First-principles data

| Compound | Symmetry | Functional | Result |
|---|---|---|---|
| orthorhombic Ni5Ga2Al | Cmmm, orthorhombic | r2SCAN meta-GGA | product of resistivity and electron mean free path along the least favourable axis 19.3 ×10⁻¹⁶ Ω m² |
| tetragonal LaMg2AuGe | I4mm, tetragonal | r2SCAN meta-GGA | unscreened free-carrier plasma energy ħω_p 3.38 eV; smallest eigenvalue of the unscreened plasma frequency tensor 1.61 eV; position of the lowest plasmon resonance 11.67 eV; −ε1/ε2 at 633 nm 0.19; solar absorptance of an opaque sample 44 %; fraction of daylight transmitted by a 10-nm-thick film 25 % |
| monoclinic AgPO4 | C2/c, monoclinic | r2SCAN meta-GGA | 44 component of the elastic stiffness tensor in Voigt notation 18.4 GPa; 55 component of the elastic stiffness tensor in Voigt notation 54.8 GPa; 66 component of the elastic stiffness tensor in Voigt notation 29.2 GPa; 15 component of the elastic stiffness tensor in Voigt notation -25.2 GPa; 25 component of the elastic stiffness tensor in Voigt notation 14.3 GPa; 35 component of the elastic stiffness tensor in Voigt notation -21.2 GPa |
| La8Fe2Co | P-1 | r2SCAN meta-GGA | average volume per atom 30.8 A^3/atom |
| Sr4Mg3 | P6/mmm | r2SCAN meta-GGA | average volume per atom 40.1 A^3/atom |
| In2SbTe | P4/mmm | r²SCAN+rVV10 | imaginary part of the interband dielectric function at 0.5 eV 9.2; imaginary part of the interband dielectric function at 0.75 eV 8.5; imaginary part of the interband dielectric function at 1 eV 13; imaginary part of the interband dielectric function at 1.25 eV 10; imaginary part of the interband dielectric function at 1.5 eV 14; imaginary part of the interband dielectric function at 2 eV 32 |
| rhombohedral K6OCl4 | R-3c, rhombohedral | r²SCAN+rVV10 | effective mass of holes in the c direction 8.1 m_e |
| triclinic Na3NiO3 | P-1, triclinic | r²SCAN+U | electron m* (∥ b) 18 m_e |